[B1WC] Zn3Hg5Se4Te4 (Cm, No. 8) (remark: doubtful: it includes the strain energy of another functional's geometry): energy of mixing from Zn2SeTe and Hg2SeTe in the P3m1 structure = 16.43 meV/atom
[PBEsol] LiScTl2F6 (Fm-3m, No. 225), neutral missing Sc atom (v_{Sc}), 40-atom cell: calculated widest gap near the Fermi level = 2.342 eV, calculated gap between filled and empty levels = 0.238 eV
[HSE06] Mg2ScPd3 (P4/mmm), neutral Pd-on-Mg antisite, 24-atom cell, from the pure elements (remark: doubtful: it includes the strain energy of another functional's geometry): formation energy = 0.40 eV
[r2SCAN] Co2Ni7, (11-20)-oriented film, about 8 Å thick ({211} on the underlying cubic axes): magnetic moment = 1.02 μB per atom
[r2SCAN] BaMg2S3 (Immm), (010) surface, 10.3 Å film: electron affinity = 2.63 eV
[PBEsol] MoCoNi2, (001) film, about 8 Å thick ({0001} on the underlying hexagonal axes): lattice constant a = 4.949 Å, lattice constant b = 8.820 Å, mean distance to the nearest neighbour = 2.428 Å, height between the outermost atoms = 6.137 Å
[HSEsol] Fe5Al2 (R-3m, No. 166), (10-11) slab, 10.2 Å film: calculated band gap = 0.00 eV
[r2SCAN] CuO2Br (R-3m, No. 166), (11-20) slab, 4.7 Å film: magnetic moment = 0.19 μB per atom
[PET-OMAD-S (machine-learned potential)] CdZn3Se3Te (R3m, No. 160): formation energy = -0.56 eV per atom
[BEEF-vdW] Sr3Au2In7 (C2/m), (100) surface, 15.0 Å film: work function = 3.65 eV
[optPBE-vdW] Sr2Ni2GeSi (P4mm, No. 99): density of states within about 0.4 eV of the Fermi level = 0.751 states/eV per atom
[r2SCAN] Ga7AlP7As (Cm, No. 8), Ge at the P position (Ge_{P}) (site 1 of 7), 1 in 14 (remark: doubtful): net spin moment of the cell = 0.333 μB, largest spin moment on one atom = 0.070 μB
[r²SCAN+SOC] HfAg3S4 (P-43m, No. 215): density of states within about 0.4 eV of the Fermi level = 0.684 states/eV per atom
[vdW-DF-cx] FePt4Pd4 (I4/mmm, No. 139), (100) slab, 8.2 Å film: magnetic moment = 0.62 μB per atom
[MN15-L] CV2 (P-3m1, No. 164), Sb at the vanadium position (Sb_{V}), 1 in 18: density of states within about 0.4 eV of the Fermi level = 0.445 states/eV per atom
[rVV10] W3MoS4Se2Te2 (P3m1), neutral Mo vacancy, 48-atom cell (remark: doubtful: the moment doesn't fit the electron count, so bands are partly filled on this k-mesh): net spin moment of the cell = 1.562 μB, largest spin moment on one atom = 0.263 μB